Calculated properties

r2SCAN run on Pd4Ca2Si3 (space group Cmce) finished: field gradient Vzz (Ca) = 0.76 ×10²¹ V/m², field gradient's asymmetry (Ca) = 0.15, quadrupole coupling size (Ca) = 0.747 MHz, highest NQR line (Ca) = 0.160 MHz
r2SCAN run on Y2Ir4CuSi3 (space group P-4m2) finished: electrons per atom (filled shells, Y 4d) = 2.0, band centre from the Fermi level (filled shells, Y 4d) = -3.11 eV, electrons per atom (filled shells, Ir 5d) = 8.2, band centre from the Fermi level (filled shells, Ir 5d) = -3.42 eV, electrons per atom (filled shells, Cu 3d) = 9.7, band centre from the Fermi level (filled shells, Cu 3d) = -3.25 eV
r2SCAN run on NbHf3B4 (space group Amm2) finished: colour CIELAB (L*) = 74, colour CIELAB (a*) = 0.00, colour CIELAB (b*) = 7, colour CIELAB (C*) = 7
r2SCAN run on Rh4MnCr3 (space group I4/mmm) finished: bulk modulus = 183 GPa